Simulation summary

compound & system & method & remark & shortest O-Co bond length between adsorbate and surface [Å] \\
\hline
AlMe2(OiPr) adsorbed on bare Co(0001) & not dissociated, surface concentration 0.68E14 cm-2 & rev-vdW-DF2 & at best metastable, as a reacted form is lower in r2SCAN+rVV10 & 1.99 \\